Cd1 Mg1 Te2 (P1), Ag_{Cd} (site 1 of 2), sublattice concentration 1/8; AM05 (remark: doubtful: it includes the strain energy of another functional's geometry); substitution energy E_sub: 1.6 eV
Ag1 Al2 Au2 Mg1 (P-3m1); LDA; average DOS within approximately ±0.2 eV of the Fermi level: 0.255 states/eV per atom
Ga3 Pt4 Si1 Y2 (C222); HSE12s; average DOS within approximately ±0.4 eV of the Fermi level: 0.322 states/eV per atom
MgY3Ir2RhZn2 (Amm2); r2SCAN; E_f: -0.7 eV/atom